Computed values

Within DFT (r2SCAN), neutral tantalum on the lanthanum site in LaTa<sub>3</sub>O<sub>9</sub> (Pnma) (52-atom cell) (remark: doubtful: the moment doesn't fit the electron count, so bands are partly filled on this k-mesh) is found to have a net spin magnetic moment per cell of 1.113 Bohr magnetons and a maximum atom-resolved spin moment of 0.482 Bohr magnetons.

Within DFT (PBEsol), silver on the gallium site in Ga<sub>2</sub>Se<sub>2</sub>Te (I4<sub>1</sub>md) (1 in 12) (remark: doubtful) is found to have a net spin magnetic moment per cell of 0.329 Bohr magnetons and a maximum atom-resolved spin moment of 0.107 Bohr magnetons.

Niobium on the thorium site in K<sub>2</sub>BaThS<sub>4</sub> (P2/m) (1 in 4) was studied in DFT (r2SCAN), where its net spin magnetic moment per cell equals 1 Bohr magnetons and its maximum atom-resolved spin moment equals 0.708 Bohr magnetons.

Within DFT (r2SCAN), nitrogen on the oxygen site (site 2 of 3) in UCd<sub>2</sub>O<sub>5</sub> (C2/c) (1 in 20) is found to have a net spin magnetic moment per cell of 1 Bohr magnetons and a maximum atom-resolved spin moment of 0.542 Bohr magnetons.

Within hybrid DFT (HSE06), Zr substituting for Gd in hexagonal Gd2O3 (P-3m1) (1 in 12) (remark: doubtful) is found to have a net spin magnetic moment per cell of 77 Bohr magnetons and a maximum atom-resolved spin moment of 6.854 Bohr magnetons.

Tantalum on the hafnium site in Zn<sub>2</sub>HfO<sub>4</sub> (Pbam) (1 in 4) was studied in mBEEF, where its net spin magnetic moment per cell equals 0.938 Bohr magnetons and its maximum atom-resolved spin moment equals 0.684 Bohr magnetons.

Within TM, a neutral vacant gold site in MgAuF<sub>5</sub> (P-1) (28-atom cell) is found to have a net spin magnetic moment per cell of 1.001 Bohr magnetons and a maximum atom-resolved spin moment of 0.515 Bohr magnetons.

Within DFT (LDA), a neutral vacant magnesium site in MgCo (Fd-3m) (24-atom cell) (remark: doubtful) is found to have a net spin magnetic moment per cell of 13.79 Bohr magnetons.

Within DFT (PBEsol), a neutral vacant magnesium site in MgPd<sub>3</sub>O<sub>6</sub> (Cmmm) (40-atom cell) (remark: doubtful: the moment doesn't fit the electron count, so bands are partly filled on this k-mesh) is found to have a net spin magnetic moment per cell of 0.812 Bohr magnetons and a maximum atom-resolved spin moment of 0.080 Bohr magnetons.

A neutral Cl vacancy in CsCrVCl6 (P312) (27-atom cell) was studied in DFT (r2SCAN), where its net spin magnetic moment per cell equals 19 Bohr magnetons and its maximum atom-resolved spin moment equals 3.531 Bohr magnetons.

Antimony on the silicon site in orthorhombic SiS<sub>2</sub> (Ibam) (1 in 12) was studied in r2SCAN+D3(BJ), where its net spin magnetic moment per cell equals 1 Bohr magnetons and its maximum atom-resolved spin moment equals 0.211 Bohr magnetons.

Within r2SCAN+rVV10, hafnium on the indium site in chalcopyrite CuInTe<sub>2</sub> (1 in 8) is found to have a net spin magnetic moment per cell of 0.926 Bohr magnetons and a maximum atom-resolved spin moment of 0.414 Bohr magnetons.

Within DFT (PBEsol), phosphorus on the oxygen site (next to 2 Ca, 1 La and 1 Nb) in Ca<sub>2</sub>LaNbO<sub>6</sub> (R3) (1 in 18) is found to have a net spin magnetic moment per cell of 1 Bohr magnetons and a maximum atom-resolved spin moment of 0.465 Bohr magnetons.

Copper on the manganese site in βII-Li<sub>2</sub>MnSiO<sub>4</sub> (1 in 4) was studied in DFT (r2SCAN) (remark: doubtful: the moment doesn't fit the electron count, so bands are partly filled on this k-mesh), where its net spin magnetic moment per cell equals 15.82 Bohr magnetons and its maximum atom-resolved spin moment equals 4.231 Bohr magnetons.

Zinc on the vanadium site in MgVO<sub>3</sub> (Cmcm) (8.33% Zn) was studied in PBEsol+U, where its net spin magnetic moment per cell equals 9 Bohr magnetons and its maximum atom-resolved spin moment equals 1.049 Bohr magnetons.

A neutral As vacancy (4-fold site) in KMg2Cd2As3 (R-3m) (32-atom cell) was studied in r2SCAN+D3(BJ)-ATM (remark: doubtful: the moment doesn't fit the electron count, so bands are partly filled on this k-mesh), where its net spin magnetic moment per cell equals 0.556 Bohr magnetons and its maximum atom-resolved spin moment equals 0.043 Bohr magnetons.

Within r2SCAN+rVV10, O substituting for F in NaInTiF6 (P312) (1 in 18) (remark: doubtful: it relaxed to a cell whose proportions differ from the given one's by over 8%) is found to have a net spin magnetic moment per cell of 1 Bohr magnetons and a maximum atom-resolved spin moment of 0.185 Bohr magnetons.

Within DFT (PBEsol), a neutral vacant phosphorus site (site 2 of 3) in Ga<sub>2</sub>Al<sub>2</sub>NP<sub>3</sub> (P1) (32-atom cell) (remark: doubtful) is found to have a net spin magnetic moment per cell of 0.327 Bohr magnetons and a maximum atom-resolved spin moment of 0.027 Bohr magnetons.

Manganese on the ruthenium site in half-Heusler VRuSb (1 in 8) was studied in DFT (PBEsol) (remark: doubtful), where its net spin magnetic moment per cell equals 0.441 Bohr magnetons and its maximum atom-resolved spin moment equals 0.413 Bohr magnetons.

A neutral vacant selenium site (7-fold site) in Na<sub>6</sub>CoSe<sub>4</sub> (P6<sub>3</sub>mc) (44-atom cell) was studied in DFT (r2SCAN) (remark: doubtful: the moment doesn't fit the electron count, so bands are partly filled on this k-mesh), where its net spin magnetic moment per cell equals 11.56 Bohr magnetons and its maximum atom-resolved spin moment equals 2.407 Bohr magnetons.

Within DFT (PBEsol), a neutral boron self-interstitial in RaB<sub>2</sub>SnO<sub>6</sub> (R-3) (40-atom cell) is found to have a net spin magnetic moment per cell of 1 Bohr magnetons and a maximum atom-resolved spin moment of 0.493 Bohr magnetons.

A neutral vacant oxygen site (site 1 of 3) in Sr<sub>3</sub>Gd<sub>4</sub>O<sub>9</sub> (R3) (32-atom cell) was studied in DFT (PBEsol), where its net spin magnetic moment per cell equals 56 Bohr magnetons and its maximum atom-resolved spin moment equals 6.836 Bohr magnetons.

Within optB88-vdW, a neutral vacant gallium site (site 1 of 2) in ordered In<sub>0.25</sub>Ga<sub>0.75</sub>N (Pmm2) (32-atom cell) is found to have a net spin magnetic moment per cell of 2.999 Bohr magnetons and a maximum atom-resolved spin moment of 0.604 Bohr magnetons.

Within PBEsol+SOC, Mn substituting for Mg (3-fold site) in Mg3BN3 (P63/mmc) (1 in 24) is found to have a net spin magnetic moment per cell of 4.935 Bohr magnetons, a maximum atom-resolved spin moment of 4.094 Bohr magnetons and a magnitude of the largest atomic orbital magnetic moment of 0.038 Bohr magnetons.

Molybdenum on the titanium site in tetragonal SrTiO<sub>3</sub> (I4/mcm) (1 in 8) was studied in PBEsol+SOC (remark: doubtful), where its net spin magnetic moment per cell equals 0.438 Bohr magnetons, its maximum atom-resolved spin moment equals 0.286 Bohr magnetons and its magnitude of the largest atomic orbital magnetic moment equals 0.118 Bohr magnetons.

Within DFT (PBEsol), fluorine on the oxygen site (site 2 of 2) in a sheet of ScOI (1 in 8) (remark: doubtful: the moment doesn't fit the electron count, so bands are partly filled on this k-mesh) is found to have a net spin magnetic moment per cell of 0.555 Bohr magnetons and a maximum atom-resolved spin moment of 0.063 Bohr magnetons.

Within DFT (r2SCAN), calcium on the potassium site in K<sub>2</sub>B<sub>2</sub>ZrO<sub>6</sub> (R-3m) (1 in 8) is found to have a net spin magnetic moment per cell of 1 Bohr magnetons and a maximum atom-resolved spin moment of 0.386 Bohr magnetons.

Within DFT (PBEsol), antimony on the tungsten site in WMo<sub>2</sub>Se<sub>2</sub>Te<sub>4</sub> (P-6m2) (1 in 4) (remark: doubtful) is found to have a net spin magnetic moment per cell of 0.000 Bohr magnetons and a maximum atom-resolved spin moment of 0.000 Bohr magnetons.

A neutral vanadium self-interstitial in NbVI<sub>6</sub> (P-31m) (24-atom cell) was studied in HSE06+D3(BJ), where its net spin magnetic moment per cell equals 7 Bohr magnetons and its maximum atom-resolved spin moment equals 2.804 Bohr magnetons.

Li substituting for Al in AlN (F-43m) (1 in 27) was studied in DFT (PBEsol), where its net spin magnetic moment per cell equals 2 Bohr magnetons and its maximum atom-resolved spin moment equals 0.292 Bohr magnetons.

Within DFT (PBEsol), a neutral vacant arsenic site (4-fold site) in RbBe<sub>4</sub>As<sub>3</sub> (P4/mmm) (32-atom cell) (remark: doubtful: the moment doesn't fit the electron count, so bands are partly filled on this k-mesh) is found to have a net spin magnetic moment per cell of 0.705 Bohr magnetons and a maximum atom-resolved spin moment of 0.051 Bohr magnetons.

Iron on the scandium site in YScO<sub>3</sub> (Pnma) (25% Fe) was studied in AM05+U, where its net spin magnetic moment per cell equals 5 Bohr magnetons and its maximum atom-resolved spin moment equals 4.272 Bohr magnetons.